Computed values

r2SCAN run on ZrRhSi [P-62m, hexagonal] finished: reflectance at 450 nm = 50 %, reflectance at 550 nm = 51 %, reflectance at 633 nm = 52 %, reflectance at 650 nm = 52 %
r2SCAN run on Ti2MoTc3 [P4/mmm, tetragonal] finished: zz component of the Ti electric-field-gradient tensor in its principal axis system = 0.34 ×10²¹ V/m², asymmetry parameter of the electric field gradient at Ti = 0.00, absolute value of the nuclear quadrupole coupling constant of titanium = 2.06 MHz, highest-frequency Ti NQR line = 0.441 MHz, zz component of the Mo electric-field-gradient tensor in its principal axis system = -0.68 ×10²¹ V/m², asymmetry parameter of the electric field gradient at Mo = 0.00
r2SCAN+rVV10 run on Cs2K12Se7 [P-6, hexagonal] finished: mean Cs Bader volume = 45.5 Å3, mean K Bader volume = 23.6 Å3, mean Se Bader volume = 52.3 Å3
r2SCAN+U+rVV10 run on Cr2VI6 [C2/m, monoclinic] finished: mean Cr Bader volume = 13.8 Å3, mean V Bader volume = 13.2 Å3, mean I Bader volume = 43.1 Å3
r2SCAN+U run on La3TiO6 [Cmc2_1, orthorhombic] finished: m_e* (DOS) = 1.2 m₀, CB effective density of states at 300 K = 3.2e+19 per cm³, energy separation to the next conduction band of the same spin = 0.28 eV, spin splitting between the conduction band edges = 0.15 eV, hole effective mass m_h* = 23 m₀, m_dh* = 15 m₀
r2SCAN run on La5Ga2Ge5 [C2/m] finished: ε_2 at 3 eV excluding the intraband (Drude) term = 14, ε_2 at 5 eV excluding the intraband (Drude) term = 8.7
r2SCAN run on Rb3AgF7 [P4/mbm] finished: energy above the ground-state hull = 12 meV atom⁻¹, cohesive energy (E_coh) = 3.19 eV/atom, mass per unit volume = 4.17 g/cm³
r2SCAN+rVV10 run on K6MgS4 [P6_3mc, hexagonal] finished: energy above the ground-state hull = 0.0 meV atom⁻¹, cohesive energy (E_coh) = 3.20 eV/atom, mass per unit volume = 2.01 g/cm³
r2SCAN+U run on Ti3VO8 [C222, orthorhombic] finished: average Ti Bader charge = 2.39 e, average V Bader charge = 2.18 e, average O Bader charge = -1.17 e
r2SCAN+rVV10 run on C2H7AgN6O [P21/c] finished: nitrogen 2p occupation number per atom = 3.4, VBM-referenced center of mass of the occupied N 2p partial DOS = -5.23 eV, hydrogen 1s occupation number per atom = 0.5, VBM-referenced center of mass of the occupied H 1s partial DOS = -6.60 eV
r2SCAN run on Hf3MnN [Cmcm] finished: N(E_F) including spin-orbit coupling = 0.65 per eV per atom, E_coh (SOC) = 6.07 eV/atom
r2SCAN+rVV10 run on C18H18S4 [P21/c] finished: m_e* (DOS) = 6.9 m₀, CB effective density of states at 300 K = 4.6e+20 per cm³, gap to the next-higher conduction band = 0.00 eV, hole effective mass m_h* = 6.9 m₀, m_dh* = 13 m₀, valence band effective density of states N_v at 300 K = 1.1e+21 per cm³
HSE06 run on CsNaGe2 [P2_1/c, monoclinic] finished: calculated minimum direct band gap = 1.55 eV, bandgap calculated with spin–orbit coupling (SOC) = 1.55 eV
r2SCAN run on ScTaB3 [Cmcm, orthorhombic] finished: real permittivity ε′ at 633 nm = 7.5, ε″(633 nm) = 15
r2SCAN+rVV10 run on LiIn2SnBr5 [Cmc2_1, orthorhombic] finished: energy above the ground-state hull = 32 meV atom⁻¹, cohesive energy (E_coh) = 2.94 eV/atom, mass per unit volume = 4.57 g/cm³, formation energy per atom including spin-orbit coupling = -0.958 eV/atom
r2SCAN run on CsPmSiO4 [P2_1/m, monoclinic] finished: hole effective mass along the b axis = 4.9 m₀, effective mass of holes in the a direction = 8.4 m₀
r2SCAN run on La2Mg4NiPd [Amm2] finished: width of the photon-energy range with hyperbolic dispersion = 0.00 eV, interband ε_2 averaged over 800–2500 nm = 36
r2SCAN+rVV10 run on K(NH3)2S [C2/c, monoclinic] finished: mean K Bader volume = 21.6 Å3, mean N Bader volume = 18.5 Å3, mean H Bader volume = 3.9 Å3, mean S Bader volume = 30.8 Å3
r2SCAN+SOC run on NaSi [C2/c, monoclinic] finished: hole-band spin splitting = 0.00 meV, VB spin-splitting coefficient α = 0.00 eV Å, spin-splitting energy ΔE (CB) = 0.00 meV, spin-splitting coefficient α for conduction electrons = 0.00 eV Å
r2SCAN run on Zr2CoNi6 [C2/m, monoclinic] finished: net spin moment = 0.25 μB per atom
r2SCAN run on LiYbNb2O6F [I-4m2] finished: ε_2 at 0.5 eV excluding the intraband (Drude) term = 0.63, ε_2 at 0.75 eV excluding the intraband (Drude) term = 0.62, ε_2 at 1 eV excluding the intraband (Drude) term = 0.75, ε_2 at 1.25 eV excluding the intraband (Drude) term = 0.47, ε_2 at 1.5 eV excluding the intraband (Drude) term = 0.35, ε_2 at 2 eV excluding the intraband (Drude) term = 0.34
r2SCAN+rVV10 run on PdAu2Bi4 [R-3m] finished: palladium 4d occupation number per atom = 9.4, mean energy of the filled palladium 4d states measured from the Fermi level = -2.94 eV, gold 5d occupation number per atom = 9.6, mean energy of the filled gold 5d states measured from the Fermi level = -4.99 eV, bismuth 6s occupation number per atom = 1.9, mean energy of the filled bismuth 6s states measured from the Fermi level = -10.98 eV
r2SCAN run on AgIn [C2/m] finished: free-carrier plasma frequency = 7.55 eV, root mean square (RMS) electron velocity on the Fermi surface = 12.6 ×10⁵ m/s, ρ_0 × λ = 11.3 ×10⁻¹⁶ Ω m², lowest Drude plasma frequency = 7.37 eV, Drude plasma energy (maximum over directions) = 7.76 eV, best-axis ρλ = 10.6 ×10⁻¹⁶ Ω m²
r2SCAN run on Y2Pt4CuAs3 [P-4m2, tetragonal] finished: ε_2 at 0.5 eV excluding the intraband (Drude) term = 75, ε_2 at 0.75 eV excluding the intraband (Drude) term = 39, ε_2 at 1 eV excluding the intraband (Drude) term = 19, ε_2 at 1.25 eV excluding the intraband (Drude) term = 17, ε_2 at 1.5 eV excluding the intraband (Drude) term = 18, ε_2 at 2 eV excluding the intraband (Drude) term = 16
r2SCAN+rVV10 run on K2LiInP2 [Ibam, orthorhombic] finished: effective mass of holes in the a direction = 0.57 m₀, c-axis hole mass m_h,c = 0.76 m₀, hole effective mass along the b axis = 14 m₀
r2SCAN run on PdPt2Zn3 [P4/mmm, tetragonal] finished: mean Pd Bader volume = 16.5 Å3, mean Pt Bader volume = 18.3 Å3, mean Zn Bader volume = 10.4 Å3
r2SCAN run on LuHfH4 [P4/mmm] finished: N(E_F) including spin-orbit coupling = 0.12 per eV per atom, E_coh (SOC) = 3.92 eV/atom
r2SCAN run on Ca2PtCu2 [Immm, orthorhombic] finished: first-neighbor distance r(Cu–Cu) = 2.47 Å, minimum platinum–copper bond distance d_min = 2.59 Å, minimum calcium–copper bond distance d_min = 2.98 Å
r2SCAN run on B1 InN finished: shear modulus G = 110 GPa, elastic modulus = 275 GPa, ν = 0.25, mass per unit volume = 8.48 g/cm³, incompressibility K = 186 GPa, universal elastic anisotropy (A_U) = 0.33; vs experiment: bulk modulus 170 GPa (rocksalt); InN (wurtzite, P63mc): density 6810 kg/m³ (300 K)
r2SCAN+rVV10 run on Li2PbOsCl8 [P-1] finished: energy above the ground-state hull = 56 meV atom⁻¹, cohesive energy (E_coh) = 3.42 eV/atom, mass per unit volume = 4.03 g/cm³, formation energy per atom including spin-orbit coupling = -1.283 eV/atom
r2SCAN run on Na4Ce3NpS8 [R-3m, rhombohedral] finished: magnitude of m_s(Ce) with SOC = 1.00 μ_B, magnitude of m_s(Np) with SOC = 3.48 μ_B, net spin moment with SOC = 6.84 μB per formula unit
r2SCAN run on Chevrel-phase BaMo6S8 finished: ratio of absorption cross-section to particle volume for a small sphere suspended in water at wavelengths of 400 to 700 nm = 6.3 μm²/μm³, ratio of absorption cross-section to particle volume for a small sphere suspended in water at wavelengths of 700 to 1350 nm = 1.4 μm²/μm³